| crystal | space group | functional | formation enthalpy [eV/atom] |
|---|---|---|---|
| orthorhombic Sc3Fe2Si3 | Cmcm | DFT (PBEsol) | -0.82 |